With PBEsol, we obtain for the (001) surface plane of Nb5 Pd1 Ru6 (Immm) (6.4 Å film) a computed band gap Eg of 0.00 eV.
With HSE06, we obtain for the (11-20) surface plane of Ag1 Pt2 (P-3m1) (12.4 Å film) a computed band gap Eg of 0.00 eV.
With PBEsol, we obtain for Al2 Mg1 Pd1 Pt2 Zr3 (Amm2) a computed band gap Eg of 0.00 eV.
Calculations on the (100) surface plane of Co1 O6 Sr2 Tc1 (I4/m) (5.5 Å film) with HSE06 (remark: not the ground state) yield a computed band gap Eg of 1.60 eV.
Calculations on a slab cut parallel to the (110) plane of Se1 Th1 (about 10 Å thick, with Y for the outermost Th) with r2SCAN yield a computed band gap Eg of 0.00 eV.
With rev-vdW-DF2, we obtain for the (010) surface plane of Ir1 Rh1 (Pmmn) (11.4 Å film) a computed band gap Eg of 0.00 eV.
Experiment gives bulk Cu2 S3 Si1 (phase not stated) a band gap of 2.56 eV. With r2SCAN, we obtain for the (110) surface plane of Cu2 S3 Si1 (Cmc21) (10.9 Å film) a computed band gap Eg of 1.41 eV.
Calculations on the (11-20) surface plane of Ba1 Ir1 O6 Sb1 (P312) (8.0 Å film) with PBEsol (remark: doubtful: the gap is so narrow that the bands may be crossed or inverted) yield a computed band gap Eg of 0.09 eV.
With HSE03+SOC, we obtain for a slab cut parallel to the (001) plane of Si1 Ta1 Zr1 (about 7 Å thick (on the ordered crystal's own axes), with Ti for the outermost Zr) a computed band gap Eg of 0.00 eV.
With HSE06, we obtain for K2 Mg1 S3 Se1 Zr1 (Pm) a computed band gap Eg of 1.83 eV.
Calculations on the (100) surface of Fe2IrRh6 (C2/m) (12.4 Å film) with HSEsol yield a computed band gap Eg of 0.00 eV.
Calculations on Br2 Mg2 Se1 (C2/m) with HSE06+D3(BJ) yield a computed band gap Eg of 3.95 eV.
With HSE06, we obtain for Ga1 Ni5 Se2 (I4/mmm) a computed band gap Eg of 0.00 eV.
Calculations on Ag1 Cd6 Sr1 Zn3 (P-6m2) with PBEsol yield a computed band gap Eg of 0.00 eV.
Calculations on Ag1 La1 Mo2 O8 (I-4) with r2SCAN+rVV10 yield a computed band gap Eg of 2.72 eV.
With HSE06, we obtain for Rh3 Ta1 Ti2 (P4/mmm) a computed band gap Eg of 0.00 eV.